Calculated properties

Compound & Space group & Method & Bulk modulus K [GPa] \\
\hline
MoPd$_3$ & R$\bar{3}$m & r2SCAN & 207 \\